Relaxed structures from a DFT study of Ge on Y's site next to Hf on Y's site in Y2O3 (Ia-3)

They can include metastable forms and reference structures, such as a clean host or a free molecule. Learned potentials proposed many of the starting structures, and made any amorphous part.

A periodic cell (GeHfO96Y62), relaxed in HSE06:
160
Lattice="0 -10.5872 -10.5872 10.5872 0 10.5872 -10.5872 -10.5872 0" pbc="T T T"
O -1.612 -11.86 -9.431
O -4.155 -14.28 -9.322
O -6.572 -17.032 -8.975
Y -7.941 -18.509 -7.922
Y -4.956 -15.873 -7.934
Y -2.666 -13.235 -7.944
Y -0.332 -10.609 -7.93
O -6.569 -14.716 -6.893
O -4.033 -11.743 -6.898
O 1.286 -9.432 -6.907
O -6.367 -19.574 -6.633
O -4.14 -17.463 -6.551
O -1.173 -12.198 -6.575
O -1.587 -9.334 -6.459
O -8.984 -17.145 -6.435
O -3.697 -14.603 -6.45
Y -5.3 -13.227 -5.636
Y 0.001 -7.945 -5.638
Y -2.651 -16.218 -5.285
Y -7.943 -15.524 -5.284
Y -2.651 -10.933 -5.298
Y 2.68 -10.249 -5.317
Y 0.014 -13.219 -4.977
Y -5.281 -18.521 -4.945
O -1.589 -14.604 -4.156
O 1.623 -11.849 -4.169
O -3.679 -19.903 -4.143
O -6.892 -17.146 -4.139
O -3.69 -9.315 -4.127
O -1.16 -17.481 -4.024
O -6.452 -14.272 -4.012
O -4.13 -12.19 -4.027
O 1.164 -8.977 -4.027
O -1.166 -6.908 -4.021
O -4.021 -17.04 -3.68
O -9.32 -14.72 -3.681
O 1.257 -14.7 -3.722
O -1.251 -11.749 -3.716
O 4.03 -9.414 -3.707
Y -0.333 -15.879 -2.658
Y -2.63 -13.235 -2.659
Y 2.644 -13.228 -2.658
Y 0.346 -10.58 -2.658
Y 5.642 -10.597 -2.673
Y 2.645 -7.938 -2.656
Y -2.637 -18.531 -2.644
Y -5.635 -15.874 -2.639
Y -7.94 -13.236 -2.628
Y -4.947 -10.593 -2.644
Y -2.66 -7.94 -2.64
Y -0.352 -5.299 -2.65
O -1.255 -20.018 -1.6
O 1.277 -17.044 -1.605
O -4.008 -14.719 -1.616
O -6.57 -11.751 -1.605
O 4.022 -11.735 -1.611
O -1.287 -9.444 -1.596
O 1.268 -6.454 -1.601
O -1.146 -14.281 -1.282
O 1.154 -12.179 -1.281
O 6.454 -8.992 -1.282
O 4.133 -6.896 -1.273
O -1.188 -3.699 -1.284
O -1.588 -17.157 -1.164
O 3.675 -14.605 -1.154
O -9.419 -12.197 -1.238
O -3.66 -11.858 -1.185
O 6.898 -11.86 -1.179
O 1.599 -9.313 -1.164
O -4.15 -8.99 -1.234
O -1.612 -6.57 -1.157
O -6.893 -14.602 -1.126
Y 5.285 -13.228 -0.355
Y 0.012 -18.535 -0.339
Y -5.255 -13.216 -0.33
Y -0.012 -7.949 -0.348
Y 2.643 -16.22 0.004
Y -2.637 -15.545 -0.008
Y 2.645 -10.927 -0.005
Y -2.677 -10.246 0.017
Y 7.94 -10.245 -0.008
Y 2.659 -5.652 -0.003
Y -2.675 -4.96 -0.008
Y -7.885 -10.963 0.057
Y 0.004 -13.227 0.336
Y 5.3 -7.947 0.341
Y -0.055 -2.656 0.319
Y -5.319 -7.948 0.381
O -1.594 -11.846 1.141
O 6.923 -6.593 1.137
O 1.512 -4.05 1.142
O 1.604 -14.603 1.162
O -6.083 -11.848 1.199
O 3.685 -9.315 1.162
O -3.705 -6.586 1.165
O 1.16 -17.48 1.279
O -4.124 -14.296 1.258
O 4.132 -12.187 1.268
O -6.897 -9.334 1.267
O -1.201 -8.975 1.275
O 9.45 -9.008 1.271
O 1.152 -6.914 1.269
O -1.264 -14.714 1.592
O 1.269 -11.737 1.602
O 6.566 -9.44 1.598
O 4.028 -6.462 1.59
O -1.311 -4.152 1.599
O -4.101 -9.454 1.712
O 1.281 -1.299 1.65
Ge 2.348 -2.837 2.484
Y -2.653 -13.226 2.615
Y 2.643 -13.226 2.646
Y -0.351 -10.582 2.645
Y 4.941 -10.582 2.647
Y 7.955 -7.951 2.638
Y 0.298 -5.336 2.63
Y 0.343 -15.87 2.651
Hf -5.629 -10.593 2.678
Y -2.67 -7.946 2.678
Y 2.652 -7.933 2.653
Y 5.654 -5.309 2.658
O -4.041 -11.647 3.571
O 1.269 -9.428 3.697
O -1.291 -6.464 3.698
O 9.327 -6.459 3.684
O 4.181 -4.382 3.914
O 1.17 -3.642 3.886
O 1.157 -14.268 4.027
O -1.171 -12.185 4.017
O 4.132 -8.975 4.028
O 6.487 -6.922 4.024
O 3.684 -11.851 4.138
O -1.603 -9.317 4.142
O 1.571 -6.56 4.13
O 6.967 -3.989 4.112
O 3.921 -1.073 4.142
Y 5.245 -2.673 4.893
Y -0.002 -7.949 4.962
Y -2.656 -10.937 5.28
Y 2.647 -10.239 5.302
Y 7.944 -5.636 5.282
Y 2.669 -4.972 5.286
Y -0.004 -13.228 5.642
Y 5.294 -7.925 5.64
O 1.607 -11.859 6.467
O 3.675 -6.572 6.482
O 8.992 -4.029 6.45
O 6.458 -1.612 6.517
O 1.16 -8.986 6.587
O 4.132 -3.651 6.597
O -1.27 -11.741 6.9
O 4.03 -9.43 6.9
O 6.558 -6.445 6.901
Y 4.933 -5.284 7.941
Y 7.921 -2.655 7.912
Y 0.361 -10.599 7.963
Y 2.66 -7.955 7.963
O 6.548 -4.133 8.979
O 4.137 -6.903 9.342
O 1.646 -9.34 9.481

A periodic cell (GeHfO96Y62, charge -1, net moment 1 μB), relaxed in HSE06:
160
Lattice="0 -10.5872 -10.5872 10.5872 0 10.5872 -10.5872 -10.5872 0" pbc="T T T"
O -1.598 -11.869 -9.433
O -4.144 -14.277 -9.318
O -6.558 -17.009 -8.988
Y -7.915 -18.577 -7.966
Y -4.948 -15.893 -7.931
Y -2.661 -13.243 -7.937
Y -0.377 -10.59 -7.916
O -6.564 -14.723 -6.89
O -4.031 -11.748 -6.906
O 1.219 -9.422 -6.93
O -1.183 -12.2 -6.556
O -4.111 -17.471 -6.547
O -9.025 -17.123 -6.454
O -1.631 -9.316 -6.451
O -6.647 -19.333 -6.41
O -3.688 -14.606 -6.443
Y 0 -7.928 -5.652
Y -5.302 -13.237 -5.638
Y 2.665 -10.224 -5.387
Y -2.648 -16.224 -5.274
Y -7.949 -15.541 -5.291
Y -2.66 -10.937 -5.288
Y -5.32 -18.524 -4.951
Y 0.013 -13.211 -4.953
O -3.679 -19.901 -4.122
O -6.904 -17.124 -4.098
O -1.574 -14.612 -4.146
O 1.588 -11.843 -4.114
O -3.693 -9.315 -4.127
O -1.152 -17.491 -4.012
O -6.458 -14.259 -4.021
O -4.137 -12.196 -4.036
O 1.158 -8.974 -4.045
O -1.177 -6.888 -4.03
O -4.01 -17.021 -3.667
O -9.324 -14.712 -3.681
O 1.283 -14.723 -3.716
O -1.267 -11.744 -3.701
O 4.023 -9.45 -3.668
Y -0.328 -15.889 -2.651
Y -2.64 -13.245 -2.66
Y 2.651 -13.214 -2.671
Y 0.356 -10.579 -2.665
Y 5.638 -10.582 -2.655
Y 2.648 -7.945 -2.66
Y -0.351 -5.294 -2.651
Y -2.65 -18.525 -2.641
Y -5.645 -15.873 -2.636
Y -7.929 -13.236 -2.615
Y -4.936 -10.597 -2.631
Y -2.651 -7.942 -2.64
O -1.283 -20.027 -1.603
O 1.284 -17.056 -1.615
O -4.014 -14.718 -1.595
O 4.029 -11.753 -1.606
O -6.542 -11.729 -1.556
O -1.271 -9.427 -1.609
O 1.266 -6.443 -1.596
O -1.139 -14.287 -1.28
O 1.171 -12.193 -1.276
O 6.45 -8.988 -1.264
O 4.128 -6.906 -1.257
O -1.167 -3.688 -1.268
O -1.588 -17.158 -1.16
O -6.9 -14.639 -1.191
O 3.679 -14.607 -1.183
O -9.428 -12.205 -1.216
O -3.632 -11.858 -1.229
O 6.897 -11.867 -1.167
O 1.605 -9.318 -1.162
O -4.132 -8.994 -1.244
O -1.609 -6.562 -1.161
Y 5.286 -13.24 -0.354
Y 0.011 -18.541 -0.341
Y -5.262 -13.22 -0.3
Y -0.002 -7.944 -0.35
Y 2.648 -16.232 0.003
Y -2.631 -15.547 -0.008
Y 2.649 -10.936 -0.007
Y -2.649 -10.275 0.003
Y 7.937 -10.247 -0.003
Y 2.656 -5.622 0.007
Y -2.662 -4.953 -0.002
Y -7.91 -10.984 0.091
Y 0.021 -13.238 0.338
Y 5.286 -7.947 0.344
Y -5.329 -7.951 0.358
Y -0.008 -2.674 0.372
O -7.027 -9.187 0.951
O -6.86 -12.756 1.128
O -1.545 -11.853 1.147
O 6.892 -6.575 1.15
O 1.62 -14.604 1.158
O 3.683 -9.323 1.162
O -3.677 -6.557 1.177
O 1.587 -4.038 1.245
O 1.128 -17.45 1.253
O -4.108 -14.332 1.26
O 4.141 -12.194 1.266
O -1.143 -8.981 1.276
O 9.418 -8.991 1.271
O 1.156 -6.902 1.274
O -1.268 -14.707 1.596
O 1.289 -11.74 1.607
O 6.558 -9.437 1.606
O 4.019 -6.466 1.605
O -1.285 -4.155 1.609
O -3.956 -9.378 1.678
O 1.264 -1.263 1.771
Ge -4.981 -10.905 2.184
Y 0.346 -15.881 2.647
Y -2.662 -13.209 2.588
Y 2.651 -13.238 2.649
Y -0.334 -10.585 2.649
Y 4.941 -10.591 2.647
Y 2.645 -7.947 2.646
Y 7.929 -7.937 2.644
Y 5.624 -5.285 2.621
Y -2.615 -7.902 2.672
Y 0.342 -5.31 2.655
Hf 2.596 -2.663 2.662
O 3.937 -4.1 3.575
O -4.006 -11.669 3.682
O 1.279 -9.429 3.701
O -1.254 -6.442 3.725
O 9.287 -6.438 3.68
O 1.161 -14.255 4.026
O -1.17 -12.186 4.019
O 4.136 -8.984 4.026
O 6.43 -6.884 4.018
O 1.172 -3.663 3.981
O 3.685 -11.855 4.137
O -1.58 -9.307 4.15
O 1.61 -6.56 4.137
O 6.834 -3.987 4.121
O 3.399 -1.488 4.138
Y 5.221 -2.59 4.886
Y 0.015 -7.943 4.971
Y -2.636 -10.91 5.308
Y 2.649 -10.245 5.307
Y 7.917 -5.62 5.281
Y 2.648 -4.941 5.281
Y 0 -13.227 5.64
Y 5.289 -7.942 5.644
O 3.677 -6.566 6.446
O 8.975 -4.019 6.442
O 1.607 -11.857 6.475
O 4.142 -3.687 6.513
O 6.425 -1.601 6.526
O 1.167 -8.99 6.577
O -1.278 -11.75 6.905
O 4.031 -9.437 6.9
O 6.557 -6.451 6.892
Y 4.937 -5.291 7.924
Y 7.924 -2.65 7.924
Y 0.354 -10.6 7.972
Y 2.66 -7.974 7.977
O 6.555 -4.138 8.973
O 4.156 -6.882 9.307
O 1.571 -9.359 9.424

A periodic cell (GeHfO96Y62, charge -2), relaxed in HSE06:
160
Lattice="0 -10.5872 -10.5872 10.5872 0 10.5872 -10.5872 -10.5872 0" pbc="T T T"
O -1.594 -11.869 -9.435
O -4.142 -14.266 -9.316
O -6.561 -16.989 -8.985
Y -7.927 -18.561 -7.973
Y -4.947 -15.891 -7.929
Y -2.657 -13.242 -7.938
Y -0.374 -10.59 -7.918
O -6.563 -14.723 -6.882
O -4.028 -11.747 -6.911
O 1.213 -9.419 -6.934
O -1.179 -12.199 -6.561
O -4.115 -17.465 -6.541
O -9.046 -17.106 -6.451
O -1.628 -9.318 -6.453
O -6.715 -19.245 -6.359
O -3.684 -14.603 -6.443
Y -5.302 -13.237 -5.639
Y -0.002 -7.923 -5.65
Y 2.665 -10.216 -5.391
Y -2.646 -16.226 -5.277
Y -7.952 -15.539 -5.286
Y -2.657 -10.938 -5.291
Y 0.022 -13.207 -4.956
Y -5.325 -18.512 -4.94
O -1.562 -14.618 -4.161
O -3.682 -19.902 -4.121
O -6.907 -17.109 -4.077
O -4.133 -12.199 -4.054
O 1.579 -11.833 -4.1
O -3.69 -9.317 -4.134
O -1.153 -17.495 -4.015
O -6.455 -14.25 -4.017
O 1.155 -8.971 -4.042
O -1.178 -6.887 -4.029
O -4.008 -17.015 -3.66
O -9.325 -14.71 -3.678
O 1.288 -14.72 -3.717
O -1.265 -11.746 -3.712
O 4.024 -9.45 -3.66
Y -0.324 -15.891 -2.657
Y -2.636 -13.251 -2.671
Y 2.654 -13.207 -2.676
Y 0.345 -10.576 -2.655
Y 5.641 -10.582 -2.655
Y 2.644 -7.943 -2.656
Y -0.352 -5.296 -2.652
Y -2.65 -18.528 -2.645
Y -5.645 -15.858 -2.62
Y -7.92 -13.234 -2.6
Y -4.93 -10.6 -2.637
Y -2.652 -7.954 -2.628
O -1.286 -20.031 -1.605
O 1.285 -17.058 -1.619
O -4.003 -14.711 -1.596
O 4.034 -11.751 -1.604
O -1.276 -9.422 -1.613
O 1.261 -6.445 -1.594
O -6.536 -11.718 -1.549
O -1.129 -14.293 -1.293
O 1.179 -12.192 -1.275
O -3.611 -11.856 -1.284
O -4.154 -8.992 -1.258
O 6.452 -8.988 -1.263
O 4.129 -6.908 -1.252
O -1.16 -3.686 -1.267
O -1.582 -17.165 -1.167
O -6.911 -14.64 -1.188
O 3.677 -14.601 -1.18
O -9.421 -12.2 -1.209
O 6.901 -11.867 -1.16
O 1.604 -9.318 -1.156
O -1.614 -6.559 -1.158
Y 5.287 -13.24 -0.354
Y 0.015 -18.542 -0.343
Y -5.212 -13.173 -0.263
Y -0.02 -7.958 -0.346
Y 2.647 -16.23 0.004
Y -2.625 -15.554 -0.008
Y 2.65 -10.938 -0.007
Y 7.94 -10.248 -0.004
Y 2.657 -5.621 0.008
Y -2.66 -4.948 0
Y -7.894 -10.974 0.107
Y -2.721 -10.313 0.065
Y 0.024 -13.242 0.334
Y 5.287 -7.95 0.345
Y -5.33 -7.948 0.36
Y 0.001 -2.672 0.373
O -7.092 -9.112 0.889
O -6.854 -12.757 1.137
O -1.489 -11.848 1.131
O 6.9 -6.597 1.145
O 1.628 -14.602 1.164
O -4.114 -14.388 1.247
O 3.685 -9.326 1.163
O -3.677 -6.532 1.18
O 1.585 -4.04 1.247
O 1.109 -17.431 1.253
O 4.148 -12.195 1.267
O -1.143 -8.979 1.289
O 9.421 -8.994 1.269
O 1.154 -6.906 1.275
O -1.271 -14.703 1.574
O 1.31 -11.738 1.612
O 6.56 -9.445 1.606
O -3.968 -9.317 1.644
O 4.018 -6.476 1.604
O -1.283 -4.151 1.61
O 1.266 -1.263 1.774
Ge -5.017 -10.923 2.178
Y -2.733 -13.137 2.531
Y 0.327 -15.862 2.646
Y 2.653 -13.239 2.649
Y -0.326 -10.589 2.646
Y 4.942 -10.592 2.647
Y 2.644 -7.947 2.644
Y 7.93 -7.941 2.645
Y 5.627 -5.292 2.623
Y -2.628 -7.913 2.664
Y 0.341 -5.315 2.654
Hf 2.6 -2.662 2.671
O 3.933 -4.109 3.568
O -3.993 -11.722 3.743
O 1.284 -9.429 3.703
O -1.254 -6.44 3.725
O 9.28 -6.439 3.678
O 1.165 -14.247 4.027
O -1.16 -12.172 4.016
O 4.136 -8.985 4.025
O 6.432 -6.9 4.017
O 1.164 -3.674 3.979
O 3.689 -11.854 4.138
O 1.611 -6.562 4.137
O 6.814 -4.006 4.119
O -1.582 -9.306 4.152
O 3.344 -1.533 4.201
Y 5.228 -2.587 4.887
Y 0.011 -7.946 4.966
Y -2.64 -10.92 5.299
Y 2.648 -10.244 5.308
Y 7.91 -5.613 5.275
Y 2.651 -4.939 5.279
Y -0.006 -13.222 5.634
Y 5.291 -7.943 5.645
O 3.675 -6.569 6.442
O 8.973 -4.019 6.443
O 1.607 -11.856 6.476
O 4.142 -3.695 6.519
O 1.168 -8.989 6.575
O 6.421 -1.61 6.551
O -1.278 -11.756 6.91
O 4.03 -9.437 6.896
O 6.554 -6.45 6.889
Y 4.938 -5.289 7.922
Y 7.926 -2.649 7.926
Y 0.356 -10.603 7.971
Y 2.665 -7.978 7.983
O 6.556 -4.137 8.976
O 4.154 -6.866 9.299
O 1.56 -9.363 9.411

A periodic cell (GeHfO96Y62), relaxed in DD-r2SCAN (26.7% exact exchange):
160
Lattice="0 -10.5661 -10.5661 10.5661 0 10.5661 -10.5661 -10.5661 0" pbc="T T T"
O -1.605 -11.836 -9.412
O -4.15 -14.251 -9.303
O -6.561 -16.996 -8.955
Y -7.926 -18.469 -7.903
Y -4.95 -15.841 -7.916
Y -2.665 -13.208 -7.929
Y -0.326 -10.594 -7.912
O -6.558 -14.685 -6.877
O -4.027 -11.718 -6.884
O 1.284 -9.415 -6.896
O -6.353 -19.532 -6.618
O -1.173 -12.176 -6.564
O -4.134 -17.426 -6.536
O -8.967 -17.109 -6.419
O -3.691 -14.573 -6.436
O -1.581 -9.321 -6.448
Y -5.292 -13.2 -5.621
Y 0 -7.93 -5.624
Y -2.649 -16.183 -5.272
Y -7.929 -15.494 -5.271
Y -2.647 -10.909 -5.287
Y 2.676 -10.231 -5.308
Y 0.017 -13.191 -4.976
Y -5.272 -18.483 -4.935
O -1.583 -14.573 -4.152
O 1.619 -11.824 -4.161
O -3.672 -19.863 -4.133
O -6.88 -17.11 -4.129
O -3.685 -9.297 -4.119
O -1.16 -17.445 -4.014
O -6.442 -14.241 -4.001
O -4.122 -12.166 -4.019
O 1.162 -8.959 -4.02
O -1.166 -6.897 -4.013
O -4.015 -17.006 -3.669
O -9.304 -14.69 -3.67
O 1.252 -14.668 -3.72
O -1.246 -11.727 -3.712
O 4.021 -9.395 -3.698
Y -0.33 -15.846 -2.653
Y -2.623 -13.208 -2.655
Y 2.636 -13.2 -2.652
Y 0.342 -10.558 -2.653
Y 5.627 -10.576 -2.668
Y -2.632 -18.494 -2.638
Y -5.623 -15.841 -2.632
Y -7.926 -13.21 -2.619
Y -4.94 -10.573 -2.638
Y -2.658 -7.925 -2.633
Y 2.638 -7.922 -2.65
Y -0.352 -5.291 -2.644
O -1.252 -19.977 -1.595
O 1.274 -17.01 -1.602
O -3.999 -14.689 -1.614
O -6.559 -11.727 -1.6
O 4.012 -11.709 -1.607
O -1.287 -9.426 -1.592
O 1.263 -6.441 -1.597
O -1.143 -14.252 -1.279
O 1.15 -12.153 -1.277
O 6.44 -8.975 -1.279
O 4.123 -6.883 -1.27
O -1.19 -3.693 -1.282
O -1.584 -17.123 -1.161
O 3.664 -14.575 -1.15
O -9.4 -12.172 -1.225
O -3.652 -11.835 -1.184
O 6.885 -11.837 -1.176
O 1.594 -9.294 -1.162
O -4.146 -8.972 -1.23
O -1.611 -6.557 -1.154
O -6.881 -14.573 -1.121
Y 5.271 -13.2 -0.352
Y 0.013 -18.497 -0.334
Y -5.243 -13.191 -0.325
Y -0.015 -7.934 -0.344
Y 2.636 -16.185 0.006
Y -2.631 -15.515 -0.008
Y 2.638 -10.902 -0.004
Y -2.678 -10.228 0.021
Y 7.923 -10.227 -0.008
Y 2.652 -5.639 -0.001
Y -2.675 -4.954 -0.008
Y -7.864 -10.944 0.065
Y 0.002 -13.199 0.335
Y 5.288 -7.931 0.339
Y -0.064 -2.656 0.314
Y -5.312 -7.932 0.382
O -1.592 -11.82 1.14
O 6.912 -6.583 1.133
O 1.493 -4.047 1.135
O 1.6 -14.573 1.161
O -6.042 -11.8 1.186
O 3.675 -9.294 1.161
O -3.7 -6.572 1.164
O 1.156 -17.444 1.278
O -4.113 -14.268 1.255
O 4.122 -12.161 1.267
O -6.887 -9.315 1.272
O -1.202 -8.955 1.273
O 9.435 -8.995 1.269
O 1.147 -6.9 1.268
O -1.262 -14.683 1.59
O 1.265 -11.712 1.6
O 6.553 -9.423 1.596
O 4.02 -6.449 1.587
O -1.315 -4.145 1.598
O -4.095 -9.43 1.714
O 1.29 -1.332 1.671
Ge 2.337 -2.85 2.447
Y 0.339 -15.837 2.647
Y -2.649 -13.196 2.61
Y 2.636 -13.198 2.643
Y -0.349 -10.558 2.641
Y 4.931 -10.559 2.643
Y 7.941 -7.939 2.632
Y 0.291 -5.327 2.625
Hf -5.612 -10.567 2.676
Y -2.667 -7.929 2.675
Y 2.646 -7.914 2.651
Y 5.645 -5.301 2.652
O -4.032 -11.62 3.565
O 1.265 -9.406 3.692
O -1.291 -6.45 3.694
O 9.309 -6.449 3.677
O 4.195 -4.403 3.935
O 1.188 -3.615 3.853
O 1.153 -14.238 4.021
O -1.168 -12.159 4.011
O 4.121 -8.955 4.022
O 6.478 -6.914 4.015
O 3.674 -11.826 4.131
O -1.601 -9.297 4.135
O 1.562 -6.541 4.123
O 6.959 -3.979 4.103
O 3.916 -1.067 4.13
Y 5.233 -2.671 4.882
Y -0.004 -7.932 4.957
Y -2.652 -10.914 5.27
Y 2.64 -10.219 5.295
Y 7.927 -5.623 5.271
Y 2.664 -4.964 5.278
Y -0.006 -13.201 5.631
Y 5.281 -7.907 5.627
O 8.973 -4.022 6.438
O 1.603 -11.835 6.459
O 3.663 -6.56 6.474
O 6.442 -1.61 6.502
O 1.155 -8.968 6.578
O 4.121 -3.639 6.589
O -1.268 -11.718 6.89
O 4.022 -9.411 6.887
O 6.543 -6.431 6.888
Y 4.922 -5.272 7.926
Y 7.901 -2.652 7.894
Y 0.358 -10.578 7.951
Y 2.655 -7.941 7.951
O 6.531 -4.125 8.962
O 4.128 -6.888 9.326
O 1.644 -9.325 9.47

A periodic cell (GeHfO96Y62, charge -1, net moment 1 μB), relaxed in DD-r2SCAN (26.7% exact exchange):
160
Lattice="0 -10.5661 -10.5661 10.5661 0 10.5661 -10.5661 -10.5661 0" pbc="T T T"
O -1.595 -11.846 -9.415
O -4.135 -14.25 -9.3
O -6.543 -16.972 -8.968
Y -7.899 -18.536 -7.95
Y -4.938 -15.861 -7.913
Y -2.654 -13.217 -7.921
Y -0.373 -10.57 -7.901
O -6.549 -14.693 -6.876
O -4.021 -11.724 -6.892
O 1.217 -9.402 -6.916
O -4.1 -17.435 -6.532
O -1.179 -12.176 -6.544
O -6.628 -19.298 -6.401
O -9.005 -17.088 -6.442
O -3.678 -14.577 -6.429
O -1.627 -9.297 -6.438
Y -5.29 -13.21 -5.624
Y 0.001 -7.912 -5.639
Y 2.661 -10.208 -5.379
Y -2.64 -16.189 -5.262
Y -7.931 -15.511 -5.28
Y -2.652 -10.913 -5.277
Y -5.306 -18.488 -4.943
Y 0.017 -13.185 -4.947
O -3.669 -19.861 -4.113
O -6.888 -17.089 -4.091
O -1.567 -14.584 -4.139
O 1.589 -11.818 -4.107
O -3.683 -9.296 -4.117
O -1.147 -17.457 -4.003
O -6.443 -14.23 -4.013
O -4.126 -12.172 -4.028
O 1.157 -8.955 -4.037
O -1.174 -6.874 -4.023
O -4 -16.988 -3.659
O -9.304 -14.682 -3.673
O 1.284 -14.693 -3.708
O -1.262 -11.721 -3.694
O 4.016 -9.432 -3.662
Y -2.632 -13.22 -2.655
Y 2.649 -13.187 -2.667
Y 0.356 -10.557 -2.66
Y 5.627 -10.561 -2.65
Y 2.644 -7.928 -2.655
Y -2.642 -18.488 -2.634
Y -0.321 -15.858 -2.646
Y -5.629 -15.841 -2.631
Y -7.91 -13.208 -2.608
Y -4.925 -10.576 -2.625
Y -2.645 -7.925 -2.634
Y -0.347 -5.283 -2.646
O -1.279 -19.988 -1.599
O 1.285 -17.024 -1.612
O -4.003 -14.689 -1.592
O -6.526 -11.704 -1.551
O 4.024 -11.729 -1.603
O -1.267 -9.409 -1.605
O 1.265 -6.429 -1.593
O -1.134 -14.259 -1.277
O 1.172 -12.168 -1.274
O 6.438 -8.97 -1.261
O 4.121 -6.892 -1.255
O -1.165 -3.68 -1.266
O -1.582 -17.124 -1.157
O -6.882 -14.609 -1.189
O 3.673 -14.577 -1.181
O -9.408 -12.183 -1.212
O -3.62 -11.835 -1.229
O 6.885 -11.843 -1.167
O 1.604 -9.298 -1.16
O -4.121 -8.977 -1.236
O -1.605 -6.549 -1.158
Y 5.277 -13.214 -0.351
Y 0.015 -18.506 -0.338
Y -5.25 -13.192 -0.295
Y 0 -7.928 -0.347
Y 2.646 -16.198 0.004
Y -2.624 -15.518 -0.009
Y 2.646 -10.912 -0.007
Y -2.641 -10.257 0.002
Y 7.923 -10.229 -0.003
Y 2.653 -5.606 0.008
Y -2.656 -4.946 -0.002
Y -7.892 -10.962 0.097
Y 0.024 -13.211 0.334
Y 5.277 -7.931 0.341
Y -5.317 -7.936 0.361
Y -0.006 -2.669 0.369
O -7.022 -9.158 0.943
O -6.859 -12.749 1.118
O -1.538 -11.829 1.144
O 6.88 -6.562 1.147
O 1.619 -14.574 1.156
O 3.677 -9.304 1.16
O -3.667 -6.548 1.175
O 1.582 -4.033 1.246
O 1.127 -17.414 1.252
O -4.097 -14.304 1.257
O 4.135 -12.169 1.263
O -1.142 -8.962 1.274
O 9.4 -8.973 1.269
O 1.155 -6.89 1.272
O -1.264 -14.675 1.594
O 1.289 -11.716 1.604
O 6.546 -9.417 1.603
O 4.012 -6.453 1.602
O -1.283 -4.148 1.607
O -3.952 -9.368 1.689
O 1.261 -1.265 1.77
Ge -4.936 -10.902 2.156
Y 0.345 -15.847 2.642
Y -2.654 -13.183 2.581
Y 2.648 -13.211 2.643
Y -0.329 -10.564 2.643
Y 4.935 -10.569 2.642
Y 2.641 -7.931 2.64
Y 7.914 -7.92 2.639
Y 5.611 -5.273 2.615
Y -2.609 -7.888 2.67
Y 0.339 -5.302 2.65
Hf 2.588 -2.663 2.654
O 3.929 -4.09 3.565
O -4.004 -11.629 3.662
O 1.279 -9.411 3.694
O -1.25 -6.431 3.72
O 9.27 -6.423 3.672
O 1.161 -14.225 4.018
O -1.17 -12.163 4.011
O 4.129 -8.966 4.019
O 6.418 -6.867 4.01
O 1.171 -3.657 3.972
O 3.68 -11.831 4.128
O -1.574 -9.29 4.142
O 1.609 -6.547 4.129
O 6.822 -3.972 4.111
O 3.386 -1.488 4.125
Y 5.207 -2.579 4.872
Y 0.018 -7.928 4.965
Y -2.631 -10.885 5.296
Y 2.646 -10.227 5.297
Y 7.902 -5.604 5.27
Y 2.645 -4.933 5.27
Y 0.002 -13.2 5.627
Y 5.28 -7.926 5.631
O 3.67 -6.554 6.434
O 8.959 -4.011 6.428
O 1.606 -11.833 6.462
O 4.137 -3.678 6.497
O 6.413 -1.597 6.507
O 1.169 -8.972 6.566
O -1.275 -11.726 6.89
O 4.027 -9.419 6.887
O 6.545 -6.437 6.878
Y 4.93 -5.279 7.908
Y 7.909 -2.645 7.906
Y 0.353 -10.58 7.957
Y 2.659 -7.962 7.965
O 6.543 -4.129 8.954
O 4.153 -6.868 9.29
O 1.57 -9.345 9.406
